Computed values

When the gas-phase dissociation AsOBr3⁻ → AsOBr2 + Br⁻ is calculated with ωB97M-V//ωB97X-D3(BJ) (remark: not checked against measurements), the dissociation energy D_0 is 2.02 eV.
We ran ωB97M-V//ωB97X-D3(BJ) on bond cleavage in isolated CF₃CHO⁻ giving CF₃⁻ + HCO (parent molecule: trifluoroacetaldehyde) (remark: not checked against measurements) and found that its dissociation energy D_0 is 2.21 eV.